DFT results

Calculations on W3Hf3C2N4 (P321, trigonal) with DFT-PBE (remark: doubtful: it includes the strain energy of another functional's geometry) yield an enthalpy of mixing ΔH_mix from the P-6m2 end members HfWN2 and HfWC2 of -80.12 meV atom⁻¹.